## monoclinic VP2O6 in No. 15
r²SCAN+U results
compression modulus: 89 GPa

## monoclinic SnHgGeO5 in No. 15
DFT-r2SCAN results
average partial charge on mercury by Bader partitioning: 1.15 e
average partial charge on tin by Bader partitioning: 2.65 e
average partial charge on germanium by Bader partitioning: 2.47 e
average partial charge on oxygen by Bader partitioning: -1.25 e

## orthorhombic Sn2CrSe4 in No. 55
DFT-r2SCAN results
average partial charge on chromium by Bader partitioning: 1.26 e
average partial charge on tin by Bader partitioning: 0.96 e
average partial charge on selenium by Bader partitioning: -0.80 e

## monoclinic Pu2CrK2Se6 in No. 12
r²SCAN+rVV10 results
size of the spin moment per chromium atom with spin-orbit interaction included: 3.00 μB
size of the spin moment per plutonium atom with spin-orbit interaction included: 4.32 μB
net spin moment μS from a spin-orbit calculation: 11.72 μB per formula unit

## ZrNbV2Ge2 in P4mm
DFT-r2SCAN results
remark: metallic, and in good metals electrons carry most of the heat
κe at 300 K (Wiedemann–Franz, PBEsol): 29 W m-1 K-1
bulk modulus divided by modulus of rigidity: 2.13
vl: 5.85 km s⁻¹
transverse acoustic velocity: 3.15 km s⁻¹
average elastic wave velocity vm: 3.52 km s⁻¹
Debye temperature TD: 414 K
lower limit of lattice thermal conductivity: 1.1 W m-1 K-1

## tetragonal Al3GaPt4Ca2 in No. 115
DFT-r2SCAN results
number of 5d electrons per platinum atom in filled states: 9.1
DOS-weighted average of E − EF over occupied Pt 5d states: -3.92 eV
number of 4s electrons per gallium atom in filled states: 1.2
DOS-weighted average of E − EF over occupied Ga 4s states: -6.89 eV
number of 4p electrons per gallium atom in filled states: 2.3
DOS-weighted average of E − EF over occupied Ga 4p states: -3.67 eV

## monoclinic Co2NiSe4
DFT-r2SCAN results
46 component of the elastic stiffness tensor in Voigt notation: -0.4 GPa

## SrAu2ZnGa2 in P-3m1
DFT-r2SCAN results
N(EF) with SOC: 0.31 per eV per atom

## PtGe in C2/m
DFT-r2SCAN results
CIELAB lightness: 79
a* (CIELAB colour): 2
b* value: 2
C* value in CIELAB color space: 3

## tetragonal U2SrRb2S7 in No. 139
r²SCAN+rVV10 results
magnetization M: 0.00 μ_B/atom

## tetragonal InTlLi2Te4 in No. 82
r²SCAN shifted to the HSE06 gap+SOC results
calculated excess of the optical onset over the energy gap: 0.08 eV
threshold energy for direct absorption of 10 per micrometer: 2.02 eV
direct optical absorption coefficient α at λ = 589 nm: 15 per μm
ideal solar cell efficiency η (thickness L = 0.5 μm, direct absorption): 29.8 %

## hexagonal Al3Cu2MnTi3 in No. 189
DFT-r2SCAN results
real part ε1 of the complex permittivity for 633 nm light: -3.0
ε2 at 633 nm: 30